DFT results

We ran HSE06 on triclinic cesium tin lead selenide (Cs$_2$SnPbSe$_6$) [P1] (+1% (001) biaxial strain) (remark: doubtful: it relaxed to a cell whose proportions differ from the given one's by over 8%) and found that its calculated band-gap energy is 1.43 eV. We ran r2SCAN on orthorhombic Al$_4$InNAs$_4$ [Imm2] and found that its volume is 20.9 Å3/atom. When cubic intermetallic Rh$_7$Co [Fm$\bar{3}$m] is calculated with HSE06 (remark: not the ground state), the softest optical mode frequency at q = 0 (negative if unstable) is 122.5 cm-1. We ran PBEsol on GaAlB2P4 [P3m1] and found that its ΔH$_f$ is -0.19 eV/atom.